## reaction Ru(tmm)(CO)3* → Ru(CO)3* + tmm* on Al-terminated RuAl(100) precovered with 5.0 C2H5 per nm², 1.61 nm² cell, tmm: trimethylenemethane
optB88-vdW//rev-vdW-DF2 results
remark: the same calculation in rev-vdW-DF2 missed its lab check on clean surfaces' barriers; DFT didn't follow the whole path
activation energy (Ea) relative to the adsorbed reactant state: 1.66 eV
apparent activation barrier, referenced to the gas-phase reactant: 1.13 eV